Task: estimate the r2SCAN result for ordered Na0.5Li0.5F (P4/mmm, no. 123).
Answer: density 2.72 g/cm³, energy above competing phases 81 meV/atom and cohesive energy 4.08 eV/atom

Q: What does r2SCAN give for germanium arsenide (Cmc2_1, no. 36)?
A: The density is 4.67 g/cm³ and the cohesive energy is 3.43 eV/atom.
In experiments on GeAs (tetragonal high-pressure phase (distorted NaCl), quenched, I4mm), the density is 6.1 g/cm³ (X-ray density).

Q: What does r2SCAN give for magnesium oxide (Mg26O25) (R-3, no. 148)?
A: The density is 3.53 g/cm³, the energy above competing phases is 28 meV/atom and the cohesive energy is 5.15 eV/atom.

Q: What does r2SCAN+U give for Ni8Cr2O11 (P-1)?
A: The density is 6.23 g/cm³ and the energy above competing phases is 34 meV/atom.

Q: What does r2SCAN give for LiGdMo2O8 (P2/c)?
A: The density is 5.45 g/cm³, the energy above competing phases is 18 meV/atom and the cohesive energy is 5.85 eV/atom.
In experiments on LiGdMo2O8 (scheelite, I41/a), the density is 5.25 g/cm³ (single crystal, X-ray).

Task: estimate the r2SCAN result for LaLu2O3N (Pnma, no. 62).
Answer: density 9.28 g/cm³ and cohesive energy 6.91 eV/atom

Task: estimate the r2SCAN result for CdIn2GeN4 (I-4, no. 82).
Answer: density 6.82 g/cm³, energy above competing phases 44 meV/atom and cohesive energy 3.67 eV/atom

Task: estimate the r2SCAN result for La2CuGa3 (P6/mmm).
Answer: density 6.55 g/cm³, energy above competing phases 25 meV/atom, cohesive energy 4.02 eV/atom and states at Fermi level 0.62 per eV per atom